DFT results

Q: What does r²SCAN+rVV10 give for C16H18Cu3N2O18P4 (space group P-1, no. 2)?
A: The elastic stiffness constant C45 is -6.3 GPa, the elastic stiffness constant C46 is -6.2 GPa and the elastic stiffness constant C56 is -1.5 GPa.

Q: What does DFT (r2SCAN) give for Cs2TiP4O13 (space group P-1, no. 2)?
A: The elastic stiffness constant C11 is 82.8 GPa, the elastic stiffness constant C12 is 12.7 GPa, the elastic stiffness constant C13 is 19.2 GPa, the elastic stiffness constant C22 is 70.0 GPa, the elastic stiffness constant C23 is 5.5 GPa and the elastic stiffness constant C33 is 42.8 GPa.

Q: What does r²SCAN+U give for Mg3VO4 (space group P2/c, no. 13)?
A: The elastic stiffness constant C44 is 122 GPa, the elastic stiffness constant C55 is 129 GPa, the elastic stiffness constant C66 is 128 GPa, the elastic stiffness constant C15 is -1.6 GPa, the elastic stiffness constant C25 is 1.8 GPa and the elastic stiffness constant C35 is 2.1 GPa.

Task: estimate the DFT (r2SCAN) result for V2S3 (space group P-1, no. 2).
Answer: elastic stiffness constant C24 -6.9 GPa, elastic stiffness constant C25 8.5 GPa, elastic stiffness constant C26 -3.7 GPa, elastic stiffness constant C34 -2.4 GPa, elastic stiffness constant C35 -0.5 GPa and elastic stiffness constant C36 -1.8 GPa

Task: estimate the r²SCAN+rVV10 result for Sn5Se4 (space group P21/c).
Answer: elastic stiffness constant C11 43.7 GPa, elastic stiffness constant C12 22.1 GPa, elastic stiffness constant C13 15.9 GPa, elastic stiffness constant C22 41.6 GPa, elastic stiffness constant C23 24.5 GPa and elastic stiffness constant C33 51.0 GPa

Task: estimate the DFT (r2SCAN) result for CuAlTeSe (space group Cc, no. 9).
Answer: elastic stiffness constant C46 -1.0 GPa

Q: What does r²SCAN+rVV10 give for Ge2SbS3 (space group P2_1/m, no. 11)?
A: The elastic stiffness constant C46 is 10.9 GPa.

Q: What does DFT (r2SCAN) give for Mg2HgS3 (space group Fdd2, no. 43)?
A: The elastic stiffness constant C11 is 90.3 GPa, the elastic stiffness constant C12 is 34.2 GPa, the elastic stiffness constant C13 is 52.1 GPa, the elastic stiffness constant C22 is 90.5 GPa, the elastic stiffness constant C23 is 52.1 GPa and the elastic stiffness constant C33 is 73.4 GPa.